First-principles data

* diffusion of the Si vacancy along the coincidence interface of B20 CoSi(001) with O-terminated α-quartz SiO2(0001), lattices matched 8:7 by surface cells, in-plane rotation 0°, SiO$_{2}$ lattice strained to fit by 2.9% and 1.8%: RPBE (remark: the same calculation in r2SCAN missed its lab check; an idealized interface; the host has moments that may be an artifact; not relaxed in its magnetic state; the interface was relaxed in a higher electronic state) segregation energy from the same defect in bulk CoSi (negative if bound) -1.33 eV